Crystal & Method & Remark & Energy of the substitutional Ge above the most stable state of Ge there [eV] & Energy of the pair of substitutional Ge and a vacancy on Mo sites above the most stable state of Ge there [eV] \\
\hline
Ge diffusion in bulk bcc Mo & DFT-PBEsol & the same calculation in r2SCAN missed its lab check & 0.00 & 2.64 \\